AgMg2AlSe4 (I-42m), Al on Mg's site by r2SCAN+rVV10 with HSE06 band edges → donor level (+/0) above E<sub>v</sub> 2.86 eV, donor ionization energy (+/0) 0.05 eV, acceptor ionization energy (0/−) 2.90 eV, acceptor level (0/−) below E<sub>c</sub> 0.01 eV
half-Heusler YPdSb, substitutional N impurity at the Sb site (N<sub>Sb</sub>) by r2SCAN with HSE06 band edges → unpaired-electron count n<sub>unp</sub> at a net charge of 0 0.00, unpaired-electron count n<sub>unp</sub> at a net charge of -1 1